We ran transition-state theory on r2SCAN+rVV10 on an isolated Sb adatom at the A-type step (square microfacet) of Os(0001) (remark: this method missed its lab check on barriers) and found that its adatom jump rate per path on the terrace at 25 °C is 1.1e+08 s⁻¹, its adatom jump rate per path on the terrace at 100 °C is 7.7e+08 s⁻¹, its adatom jump rate per path on the terrace at 250 °C is 7.3e+09 s⁻¹ and its adatom jump rate per path on the terrace at 400 °C is 2.5e+10 s⁻¹.
We ran transition-state theory on PBEsol on a Bi monomer at a close-packed step on V(110) (remark: the same calculation in r2SCAN+rVV10 missed its lab check on barriers; the adatom is metastable, as it's lower once it enters or rearranges the surface; only a scale, as the barrier is under 3 kT) and found that its adatom jump rate per path on the terrace at 100 °C is 7.4e+10 s⁻¹, its adatom jump rate per path on the terrace at 250 °C is 1.5e+11 s⁻¹ and its adatom jump rate per path on the terrace at 400 °C is 2.3e+11 s⁻¹.
When an isolated Hf adatom at the A-type step (square microfacet) of Ni(111) is calculated with transition-state theory on r2SCAN+rVV10 with RPBE's prefactor (remark: this method missed its lab check on barriers; only a scale, as the barrier is under 3 kT), the adatom jump rate per path on the terrace at 25 °C is 9.7e+10 s⁻¹, the adatom jump rate per path on the terrace at 100 °C is 1.7e+11 s⁻¹, the adatom jump rate per path on the terrace at 250 °C is 3.3e+11 s⁻¹ and the adatom jump rate per path on the terrace at 400 °C is 4.7e+11 s⁻¹.
When a single Al adatom at an A step (with a square microfacet), with Ti in every second site of its edge, of Al(111) is calculated with transition-state theory on PBEsol (remark: the same calculation in r2SCAN+rVV10 missed its lab check on barriers; probably depends on the cell's size; the added element's arrangement is assumed), the adatom jump rate per path on the terrace at 25 °C is 1.3e+08 s⁻¹, the adatom jump rate per path on the terrace at 100 °C is 1.1e+09 s⁻¹, the adatom jump rate per path on the terrace at 250 °C is 1.4e+10 s⁻¹ and the adatom jump rate per path on the terrace at 400 °C is 5.7e+10 s⁻¹.
We ran transition-state theory on PBEsol on an isolated Rh adatom at the A-type step (square microfacet) of Pd(111) (remark: the same calculation in r2SCAN+rVV10 missed its lab check on barriers; the adatom is metastable, as it's lower once it enters or rearranges the surface; only a scale, as the barrier is under 3 kT) and found that its adatom jump rate per path on the terrace at 100 °C is 1.8e+11 s⁻¹, its adatom jump rate per path on the terrace at 250 °C is 3.7e+11 s⁻¹ and its adatom jump rate per path on the terrace at 400 °C is 5.5e+11 s⁻¹.
We ran transition-state theory on PBEsol with r2SCAN+rVV10's prefactor on an isolated Ni adatom at the A-type step (square microfacet) of Cu(111) (remark: the same calculation in r2SCAN+rVV10 missed its lab check on barriers; only a scale, as the barrier is under 3 kT) and found that its adatom jump rate per path on the terrace at 25 °C is 1.6e+11 s⁻¹, its adatom jump rate per path on the terrace at 100 °C is 2.7e+11 s⁻¹, its adatom jump rate per path on the terrace at 250 °C is 4.8e+11 s⁻¹ and its adatom jump rate per path on the terrace at 400 °C is 6.7e+11 s⁻¹.
We ran transition-state theory on RPBE with PBEsol's prefactor on a Zr monomer at a close-packed step on Rh(100) (remark: the same calculation in r2SCAN+rVV10 missed its lab check on barriers) and found that its adatom jump rate per path on the terrace at 25 °C is 0.43 s⁻¹, its adatom jump rate per path on the terrace at 100 °C is 150 s⁻¹, its adatom jump rate per path on the terrace at 250 °C is 120000 s⁻¹ and its adatom jump rate per path on the terrace at 400 °C is 5e+06 s⁻¹.
When a Cr monomer at a close-packed step on Au(100) is calculated with transition-state theory on r2SCAN+rVV10 (remark: this method missed its lab check on barriers), the adatom jump rate per path on the terrace at 25 °C is 11 s⁻¹, the adatom jump rate per path on the terrace at 100 °C is 2300 s⁻¹, the adatom jump rate per path on the terrace at 250 °C is 1e+06 s⁻¹ and the adatom jump rate per path on the terrace at 400 °C is 3e+07 s⁻¹.